Simulation summary

## rutile MgF2 (P42/mnm), interstitial Ag
r2SCAN results
remark: the spin is unsure; a lower state may be missing; the guest may have taken a host atom's site
number of singly occupied orbitals in the +2 charge state: 1
number of singly occupied orbitals in the +1 charge state: 0.0
number of singly occupied orbitals in the -1 charge state: 0.0
local magnetic moment on the Ag atom in charge state +2, within its PAW sphere: 0.61 Bohr magnetons

## HfOF2 in the amorphous phase, reaction Hf(C2H5)* + 3 F* → Hf vacancy + HfF3(C2H5)(g) at a top Hf atom (originally bonded to 6 F), 1.39 nm² slab cell
r2SCAN+rVV10 results
remark: not checked against measurements; a state may be metastable; one site of one small amorphous model
energy to desorb the etch product: 2.90 eV

## reaction AlH(CH3)2* → AlH(CH3)* + CH3* on Al-terminated γ-TiAl(110) precovered with 3.7 CH3CH(CH3)O per nm², slab cell with a surface area of 1.37 nm²
RPBE//rev-vdW-DF2 results
remark: this method puts whole depositions too far uphill; an adsorbed state may be short-lived; the layer rearranges into a higher form than its reference, and a lower one may exist; the search may have missed a lower arrangement of the layer
ΔrE for separately adsorbed species: -0.41 eV

## Ni/Ir(111) (single adatom, B step, triangular microfacet)
RPBE results
ΔE(terrace → step foot): -0.591 eV

## a-SiO2 (1 OH per 6 Si, Si36O75H6 supercell), one NO molecule, energetically preferred site in one glass model, centered 3.09 Å from the nearest atom of the unperturbed network, closest approach N–H at 2.79 Å, guest at rest
r2SCAN+rVV10 results
remark: the glass is a bond-switching model; the search can miss sites where the gas takes an electron or reacts
harmonic wavenumber ν̃ of the highest-frequency guest mode in a rigid glass matrix: 1980 cm^-1
rigid-host harmonic frequency ω of guest mode 2 (in descending order of frequency): 130 cm^-1
3rd highest harmonic vibrational wavenumber of the guest in the rigid glass: 110 cm^-1
4th highest harmonic vibrational wavenumber of the guest in the rigid glass: 90 cm^-1
5th highest harmonic vibrational wavenumber of the guest in the rigid glass: 90 cm^-1
6th highest harmonic vibrational wavenumber of the guest in the rigid glass: 50 cm^-1

## the reaction Al(N(CH3)2)F2* → Al(N(CH3)2)F* + F* on Al-terminated Ni2Al3(10-11)
rev-vdW-DF2 results
remark: this method puts whole depositions too far uphill
ΔrE for separately adsorbed species: 0.36 eV

## homogeneous gas reaction MoCl5 + GeH3 → MoCl4 + GeH3Cl (abstraction route)
PBE0-D3(BJ)//ωB97X-D3(BJ) results
remark: the same calculation in ωB97M-V missed its lab check on transition metals' reaction enthalpies
reaction enthalpy ΔHr (298 K): -226.1 kJ mol⁻¹

## Ga3AlP4 (P-43m), Bi on Ga's site, an ordered alloy
DD-RSH-CAM results
Bi–P nearest-neighbour bond length for charge +2: 2.55 Å
distance of the Bi atom from the lattice site, charge +2: 0.00 Å
Bi–P nearest-neighbour bond length for charge +1: 2.62 Å
distance of the Bi atom from the lattice site, charge +1: 0.01 Å
Bi–P nearest-neighbour bond length for charge 0: 2.69 Å
distance of the Bi atom from the lattice site, charge 0: 0.01 Å

## β-Si3N4(0001) surface with 6.0 NH2/nm² and 6.0 NH/nm², reaction Si-N-H* + BCl3 → Si-N-BCl2* + HCl (next cycle's ligand exchange; following N-H* + SiCl4 → N-SiCl3* + HCl and then N-SiCl3* + NH3 → N-SiCl2(NH2)* + HCl and then N-SiCl2(NH2)* + NH3 → N-SiCl(NH2)2* + HCl and then N-SiCl(NH2)2* + NH3 → N-Si(NH2)3* + HCl; the grafted Si is bonded to one NH of the surface), A_cell = 1.50 nm²
r2SCAN+rVV10 results
length of the newly formed B–N bond in the product: 1.38 Å

## amorphous In-Ga oxide (In:Ga = 1:5), O atom (bonded to 2 In and 1 Ga; 3.19 Å from the defect) at interstitial H (charge -1; as H on metal; nearest metals Ga at 1.6 Å, Ga at 2.1 Å, In at 2.9 Å, Ga at 3.0 Å and Ga at 3.0 Å)
r2SCAN results
remark: such values missed their lab check; a learned potential made the glass; usually not the lowest form at this charge
C_Q (e²qQ/h) of ¹⁷O: 4.73 MHz
η (EFG): 0.40

## bare rutile TiO2(110), ordered monolayer of the alcohol C10H5F17O (R-OH → RO* + H*, R = 1H,1H,2H,2H-perfluorodecyl, H* on a surface anion), 2.61 molecules per nm², 1 per cell
r2SCAN+rVV10 on rev-vdW-DF2 geometries results
remark: this kind of calculation missed its lab check; sensitive to the slab's thickness; such changes were mostly too negative
surface-dipole contribution to the work function change on coating (vacuum-level step, no band bending): -0.47 eV

## (001)-oriented polar orthorhombic Hf0.5Zr0.5O2 (space group Pca2_1) between short-circuited (110)-oriented tungsten electrodes, 8 cation planes thick, ordered alloy, bcc W strained to fit the film, single domain, polarization counted from cubic fluorite, with Ga in place of all the outermost cations and 1/2 O removed for each outermost cation at its top interface, polarized toward the top interface, at the interface that the polarization points away from
r2SCAN+rVV10 results
remark: not checked against measurements; an interface reacted
interlayer spacing between the last cation layer of the film and the first electrode layer: 2.80 Å
buckling Δz of the first electrode plane: 0.25 Å
net charge of the nearer electrode half by Bader partitioning, normalised to interface area: 3.26 e/nm²
average Bader charge of the film's outermost O atoms: -1.26 e
Δz_max of the film's O beyond its outermost cations: 1.48 Å

## amorphous gallium-zinc oxide (5:1 Ga:Zn), O atom (bonded to 3 Ga; 3.32 Å from the defect) at an O vacancy (charge 0; the missing O was bonded to 3 Ga; nearest metals Ga at 1.5 Å, Ga at 1.5 Å, Ga at 2.0 Å, Ga at 3.2 Å and Zn at 3.3 Å)
r2SCAN results
remark: such values missed their lab check; a learned potential made the glass
C_Q (e²qQ/h) of ¹⁷O: 6.31 MHz
η (EFG): 0.32

## cuprite Cu2O, Zn–H defect pair (Zn_Cu–H_i), ground-state configuration in each charge state
r2SCAN results
remark: not checked against measurements
V_rel (q = -1, EF = VBM): -7.3 Å³
relaxation volume for q = -1, EF at the CBM: -10.2 Å³

## α-cristobalite SiO2(101) with 4.9 single silanols per nm², band of the Si-O stretch of OH bonded to Si (mixed with the bend of OH bonded to Si; motion of the slab's own bonds; the higher in wavenumber of 2 such; one mode per cell) at the reacting site after the step O-Hf(C5H5)(NMe2)2* → O-HfH(C5H5)(NMe2)* + MeN=CH2 (earlier: HfCp(NMe2)3 binds at O-H and loses NMe2 as HNMe2), 1.6 nm² cell
PBEsol results
remark: not checked against measurements; the product may have lower forms
integrated IR absorption intensity per cell, polarised along the surface normal: 2.9 km/mol

## Ar at the Σ13 (431)[-111] STGB in bcc Mo, lowest-energy interstitial site, one solute atom per 1.01 nm²
r2SCAN results
remark: this method missed its lab check
segregation energy relative to a substitutional site in bulk Mo (negative = favorable segregation): -0.47 eV